non-spin-polarized r2SCAN+rVV10//rev-vdW-DF2 run on reaction CHOH* → CH* + OH* on η2-CuAl(001) (remark: the same calculation in rev-vdW-DF2 missed its lab check; these minima needn't be the lowest) finished: forward energy barrier measured from the nearest reactant-side minimum along the reaction path = 0.229 eV, barrier of the reverse reaction from the nearest minimum on the product side of the transition state = 1.498 eV